First-principles data

DD-RSH-CAM run on La3Tl3S3TeSe2 (Cm) finished: theoretical band gap E_g = 2.56 eV
r2SCAN run on NbW2 (Fd-3m) finished: theoretical band gap E_g = 0.00 eV
HSEsol+SOC run on ScBi3Se4Te2 (Cm) finished: theoretical band gap E_g = 0.53 eV
HSE06 run on MgHgS2 (R-3m) finished: theoretical band gap E_g = 2.56 eV
r2SCAN run on MgZnS2 (R3m) finished: theoretical band gap E_g = 3.03 eV
r2SCAN run on tetragonal copper nitroprusside (FeCuC5N6O), +1.2% biaxial strain in the (001) plane finished: theoretical band gap E_g = 1.66 eV
HSE06 run on InMg5 (P4/mmm) finished: theoretical band gap E_g = 0.00 eV
PBEsol+DMFT run on WPd2 (Immm), +3% biaxial strain in the (001) plane finished: theoretical band gap E_g = 0.00 eV
SCAN run on BaAl3Si (I4mm) finished: theoretical band gap E_g = 0.00 eV
r²SCAN+D3(BJ) run on rhombohedral perovskite BiAlO3 finished: theoretical band gap E_g = 3.42 eV
LDA run on SnZrSi2O7 (C2) finished: theoretical band gap E_g = 3.12 eV
r2SCAN run on AuSn2In (I-4m2) finished: theoretical band gap E_g = 0.00 eV
HSE12s run on Na2AuCoO4 (Cm), +1.5% biaxial strain in the (100) plane, other dimensions held finished: theoretical band gap E_g = 3.99 eV
HISS run on ordered CaCuSb0.5As0.5 (P-6m2) (remark: doubtful) finished: theoretical band gap E_g = 0.63 eV
HSE06 run on Al4SnSiSe2 (I-4) finished: theoretical band gap E_g = 1.50 eV
SCAN+rVV10 run on AlSi3C3N (Pm), on the lattice of GaSi3C3N finished: theoretical band gap E_g = 2.92 eV
LDA run on LaYMo2N6 (Amm2), -1.5% biaxial strain in the (010) plane finished: theoretical band gap E_g = 0.68 eV
BEEF-vdW run on Mn2InGa2 (Cmmm) (remark: not the ground state) finished: theoretical band gap E_g = 0.00 eV
HISS+SOC run on HfRu2B2 (I4/mmm), at 12 GPa finished: theoretical band gap E_g = 0.00 eV
HSE06+D3(BJ) run on InSbSTe2 (C2/m) finished: theoretical band gap E_g = 0.61 eV
PBEsol run on HfZrZn (P6_3/mmc) finished: theoretical band gap E_g = 0.00 eV
HSE06 run on FeCo3Ga4 (P4/mmm) (remark: doubtful: the cell isn't fully relaxed) finished: theoretical band gap E_g = 0.00 eV
PBEsol run on MgHg3Te4 (Amm2), on the lattice of CdHg3Te4 finished: theoretical band gap E_g = 0.00 eV
r²SCAN+SOC run on ZrPdIn2 (P4/mmm) finished: theoretical band gap E_g = 0.00 eV